Cmcm ZrSi(001) on R3m GeTe(11-20) by r2SCAN+rVV10 (remark: this method failed a lab check: work of separation) -> work of separation W$_{sep}$ 1.59 J/m^2
Ag$_3$Sn(001) (Pmmn)/CoSb$_3$(110) (Im$\bar{3}$) interface by r2SCAN+rVV10 -> d$_{min}$ (film–substrate) 2.46 angstrom
PtO$_2$/SnSe$_2$ van der Waals heterostructure by r2SCAN+rVV10 -> interfacial binding energy (E$_b$) 15.43 meV Å⁻², interlayer distance d 3.009 angstrom, interfacial dipole step ΔV 0.192 eV
Pm-3m NiAl(110) on I-42d SiO2(100) by r2SCAN+rVV10 with HSE06 band edges (remark: this method failed a lab check: a barrier's change between two metals on one substrate) -> Φ$_{Bn}$ 3.03 eV, Φ$_{Bp}$ 4.80 eV
Ta$_2$Si in contact with Si(111), with Ti segregation by r2SCAN with HSE06 band edges (remark: this method failed its lab check) -> Φ$_{Bn}$ 0.50 eV, Φ$_{Bp}$ 0.62 eV
HfOs in contact with GaN(10$\bar{1}$0) by r²SCAN -> specific interface energy γ$_i$ 0.88 J/m^2
Ba$_2$Bi$_2$O$_5$(100) (P2$_1$/c)/LaCuO$_2$(01$\bar{1}$2) (R$\bar{3}$m) interface by r2SCAN+rVV10 -> work of separation W$_{sep}$ 0.77 J/m^2, d$_{min}$ (film–substrate) 2.38 angstrom, interface dipole barrier -0.02 eV
CaF$_2$(110) (Fm$\bar{3}$m)/CaCN$_2$(01$\bar{1}$2) (R$\bar{3}$m) junction by r2SCAN+rVV10 with HSE06 band edges -> barrier height for holes going from the film to the substrate -4.78 eV, barrier height for electrons going from the substrate to the film -0.14 eV